Crystal; Symmetry; Case; experiment; Functional; Remark; Result
W3Mo3Re2Si16; #47; -; -; DFT-r2SCAN; -; B0 230 GPa
HfNTe; #13; -; -; DFT-HSE06; -; theoretical band-gap energy 0.27 eV
HgInAlSiAs4; #82; H(i) defect; -; the study of a defect (r2SCAN, against HSE06's band edges); -; ΔHf of the defect at EF = E_VBM + Eg/2 in its most favorable growth limit 1.26 eV
CsPd2Rh2O8; P21/m; -; -; DFT-r2SCAN; -; "density 4.93 g/cm^3; energy relative to competing phases 0 meV atom⁻¹; atomization energy per atom 4.15 eV atom⁻¹; Fermi-level density of states 0.15 per eV per atom"
La5Sc; #63; -; -; DFT (LDA); -; net spin moment 0.00 μ_B/atom
Cu2BeSiTe4; I-42m; -; -; DFT-r2SCAN; -; V/N 25.1 Å^3/atom
Tm2RuAl; P4/mmm; -; -; DFT-r2SCAN; -; "modulus of rigidity 52 GPa; E 132 GPa"
MoSeBr; #216; H(i) defect; -; r2SCAN+rVV10, against HSE06's band edges; -; "donor depth below Ec 0.66 eV; acceptor charge transition level referenced to the VBM 1.06 eV; depth ΔE of the deepest defect level from the closer of Ec and Ev 0.66 eV; formation energy of interstitial H⁺ with the Fermi level at the valence band maximum 1.20 eV"
NaBiSiO5; C2/c; -; -; DFT-r2SCAN; -; "density 5.53 g/cm^3; energy relative to competing phases 44 meV atom⁻¹; atomization energy per atom 4.70 eV atom⁻¹"
Li5Ag3Sn4O12; C2/m; -; -; r2SCAN+rVV10; -; B0 100 GPa
Mg11V10O21; #8; -; -; DFT-r2SCAN; -; B0 178 GPa
LiGeSi3As4; #55; -; -; r2SCAN+rVV10; -; net spin moment 0.00 μ_B/atom
K2Ti5O10; #63; -; -; SCAN; -; heat of formation -3.10 eV atom⁻¹
GaAl4Se4S4; #216; -; -; r2SCAN+rVV10; -; "density 4.08 g/cm^3; atomization energy per atom 4.10 eV atom⁻¹; Fermi-level density of states 0.51 per eV per atom"
Mn3Ir3Pd2; P4mm; -; -; DFT-r2SCAN; -; heat of formation -0.36 eV atom⁻¹
realgar (As4S4); P21/c; -; -; r2SCAN+rVV10; -; theoretical minimum direct band gap 2.14 eV
GaMoTe2S; #160; -; -; r2SCAN+rVV10; -; V/N 24.2 Å^3/atom
schmitterite (UTeO5); -; -; -; r2SCAN+D4; -; "modulus of rigidity 29 GPa; E 71 GPa"
BaMg4Ga; #51; (101) slab; -; DFT-r2SCAN; -; specific surface energy 0.69 J m⁻²
La5PdTe4; #87; -; -; DFT-r2SCAN; -; net spin moment 0.00 μ_B/atom
Mg5S6; #166; -; -; r2SCAN+U, scaled to measurement; -; Mn²⁺ emission energy (r2SCAN+U) 1.88 eV
SrZrN2; #129; -; -; DFT-r2SCAN; -; "modulus of rigidity 43 GPa; E 115 GPa"
CdAl2GeAs4; #111; (110) slab; -; DFT-r2SCAN; -; specific surface energy 0.65 J m⁻²
NaNbO3; #62; -; NaNbO3 (orthorhombic, Pbcm): density = 4.55 g/cm³; DFT-r2SCAN; -; "density 4.66 g/cm^3; energy relative to competing phases 7 meV atom⁻¹; atomization energy per atom 5.93 eV atom⁻¹"
LaCu3Ga2Rh2O12; Pn-3; -; -; DFT-r2SCAN; -; heat of formation -1.53 eV atom⁻¹
KGeSi2As3; #12; -; -; r2SCAN+rVV10; -; net spin moment 0.00 μ_B/atom
Ni3HgIn2; #191; (10-10) slab; -; DFT-r2SCAN; on (10−10), C next to Ni, O to In and Ni; "DFT-r2SCAN reaction barrier for CO2 dissociation starting from the free molecule and clean surface 0.99 eV; r2SCAN E_act for CO2_ads dissociation 1.21 eV; energy of the CO2 dissociation transition state with the r2SCAN functional 0.99 eV; r2SCAN final-state (FS) energy of CO2 split into neighbouring adsorbates 0.18 eV"
Ta6Au3N2; #12; (001) slab, slab: large; -; DFT-r2SCAN; -; H adsorption energy (r2SCAN) 0.08 eV
SrLaMgTaO6; #7; -; -; DFT-r2SCAN; -; theoretical band-gap energy 4.64 eV
Li3Cd2NbO6; Fddd; -; -; DFT-r2SCAN; -; B0 103 GPa
KLa6Hf10Se6S20; #12; -; -; DFT-r2SCAN; -; net spin moment 0.00 μ_B/atom
Rb8K8Na7InAl8F48; #225; -; -; DFT-r2SCAN; -; "density 3.54 g/cm^3; energy relative to competing phases 15 meV atom⁻¹; atomization energy per atom 4.59 eV atom⁻¹"